Calculated properties

crystal & symmetry & case & theory & result \\
\hline
Al₂BaIn₆ & P4/mmm, no. 123 & - & HSE06 & formation energy -0.12 eV/atom \\
BiLa₆O₆Sb & Cm, no. 8 & - & r²SCAN & energy of mixing from La3BiO3 and La3SbO3 in the C2/m structure 0.336 meV/atom \\
GaInSeTe & - & two-dimensional structure & HSE06 & calculated widest gap near the Fermi level 1.312 eV; calculated gap between filled and empty levels 1.312 eV \\
(010)-oriented AsMoP surface & Cmc2₁, no. 36 & 22.9 Å thick & GGA-PBEsol & density of states within about 0.2 eV of the Fermi level 0.271 states/eV per atom \\